DFT results

Crystal  Space group  Case  Functional  Remark  Formation energy [eV]
Sc2TaRh9  P4/mmm  neutral Sc vacancy, 48-atom cell, from the pure elements  DFT-PBEsol  -  4.8
Mg2MnAu9  P4/mmm  neutral Au vacancy (site 2 of 4), 24-atom cell, from the pure elements  DFT-HSE06  doubtful: it includes the strain energy of another functional's geometry  0.6
monoclinic Ga3P2As  Cc, monoclinic  neutral As(P) center (site 1 of 2), relative to the pure elements, supercell of 36 atoms  WC  doubtful: it includes the strain energy of another functional's geometry  0.2
AgCuHgGeTe4  I-4  neutral Ag vacancy, 32-atom cell, from the pure elements  r2SCAN+SOC  doubtful: it includes the strain energy of another functional's geometry  0.4
SrPt3  R-3m  neutral Pt vacancy (site 2 of 3), 36-atom cell, Sr-rich  DFT-r2SCAN  -  -0.4
UAuSb2  P4/nmm  neutral U vacancy, 32-atom cell, from the pure elements  DFT-PBEsol  -  1.1
Sr3PtIn3Sn2  P31m  neutral Sn vacancy, 27-atom cell, from the pure elements  r2SCAN+rVV10  doubtful: it includes the strain energy of another functional's geometry  1.2
hexagonal NaTlO2  P63/mmc, hexagonal  neutral V(O) center, relative to the pure elements, supercell of 32 atoms  DFT-HSE06  doubtful: it includes the strain energy of another functional's geometry  2.4
monoclinic ordered Cd0.5Zn0.5S0.8Se0.2  Cm, monoclinic  neutral V(Zn) center (site 5 of 5), relative to the pure elements, supercell of 40 atoms  r2SCAN+rVV10  doubtful: it includes the strain energy of another functional's geometry  4.5
orthorhombic CrPtPdNi  F222, orthorhombic  neutral Ni(Pt) center, relative to the pure elements, supercell of 32 atoms  rMS-RPBEl  doubtful: it includes the strain energy of another functional's geometry  0.7
monoclinic ordered GaP0.5As0.25Sb0.25  Pm, monoclinic  neutral Ga(As) center, relative to the pure elements, supercell of 32 atoms  DFT-HSE06  doubtful: it includes the strain energy of another functional's geometry  2.2
hexagonal LaCu4Ga6  P-6m2, hexagonal  neutral La(Cu) center (8-fold site), relative to the pure elements, supercell of 33 atoms  BEEF-vdW  doubtful: it includes the strain energy of another functional's geometry  2.7
monoclinic Ga5AlN3P3  Cm, monoclinic  neutral V(Ga) center (next to 3 N and 1 P), relative to the pure elements, supercell of 36 atoms  DFT-r2SCAN  -  4.6
tetragonal Ca2ScPt7P3  I-4m2, tetragonal  neutral V(Pt) center (site 1 of 4), relative to the pure elements, supercell of 26 atoms  DFT-PBEsol  -  2.4
BaSrZn2Sn2  P-3m1  neutral Zn-on-Sn antisite, 24-atom cell, from the pure elements  MS0  doubtful: it includes the strain energy of another functional's geometry  1.4
Ba2MgP2  Ibam  neutral Mg vacancy, 30-atom cell, from the pure elements  r2SCAN+SOC  doubtful: it includes the strain energy of another functional's geometry  2.9
Ba3CaTe4  Cmmm  neutral Ca interstitial, 32-atom cell, from the pure elements  BEEF-vdW  doubtful: it includes the strain energy of another functional's geometry  2.3
orthorhombic AgRhGeS4  Imma, orthorhombic  neutral S(Ge) center, relative to the pure elements, supercell of 28 atoms  DFT-PBEsol  -  2.5
triclinic ordered In0.75Ga0.25P0.25As0.75  P1, triclinic  neutral V(In) center (next to 2 As and 2 P), relative to the pure elements, supercell of 32 atoms  TPSS  doubtful: it includes the strain energy of another functional's geometry  3.3
rhombohedral ZrCu9In2  R-3m, rhombohedral  neutral V(Cu) center (site 2 of 3), relative to the pure elements, supercell of 36 atoms  DFT-PBEsol  -  1.3
Ga3NP2  I-4m2  neutral P vacancy, 30-atom cell, from the pure elements  DFT-HSE06  doubtful: it includes the strain energy of another functional's geometry  2.7
triclinic BaCu2GeS3Se  P1, triclinic  neutral V(Se) center, relative to the pure elements, supercell of 32 atoms  DFT-HSE06  doubtful: it includes the strain energy of another functional's geometry  1.6
cubic TaZn7  Fm-3m, cubic  neutral V(Zn) center (next to 2 Ta and 10 Zn), 32-atom simulation cell, Ta-rich chemical potentials  DFT-r2SCAN  doubtful  0.1
orthorhombic Zr3B4  Immm, orthorhombic  neutral C(i) center, 35-atom simulation cell, B-rich chemical potentials  vdW-DF3-opt2  doubtful: it includes the strain energy of another functional's geometry  -0.3
CdO  I4/m  neutral O vacancy, 24-atom cell, Cd-rich  LAK  doubtful: it includes the strain energy of another functional's geometry  0.1
trigonal CrTiHfN3  P3m1, trigonal  neutral V(Ti) center, relative to the pure elements, supercell of 24 atoms  DFT-HSE06  not the ground state; doubtful: it includes the strain energy of another functional's geometry  2.7
hexagonal Mg3YZn3  P63/m, hexagonal  neutral V(Y) center, relative to the pure elements, supercell of 28 atoms  SOGGA  -  2.2
trigonal Hf3Ti2W3C4  P3m1, trigonal  neutral Ti(W) center (site 1 of 3), relative to the pure elements, supercell of 48 atoms  DFT-r2SCAN  -  -2.3
tetragonal actinium oxybromide (AcOBr)  P4/nmm, tetragonal  neutral V(O) center, relative to the pure elements, supercell of 24 atoms  MACE-MPA-0+D3(BJ) (machine-learned potential)  -  6.9
monoclinic HfTa3N6  P21/m, monoclinic  neutral V(Ta) center (site 3 of 3), relative to the pure elements, supercell of 40 atoms  r2SCAN+SOC  doubtful: it includes the strain energy of another functional's geometry  6.6
trigonal ordered PtS0.6Se1.2Te0.2  P3m1, trigonal  neutral V(Se) center (site 5 of 6), relative to the pure elements, supercell of 45 atoms  r2SCAN+D3(BJ)  -  2.0
tetragonal ordered Ba0.75Sr0.25Mg  P4/mmm, tetragonal  neutral H(i) center, relative to the pure elements, supercell of 32 atoms  MACE-MPA-0 (machine-learned potential)  -  -0.5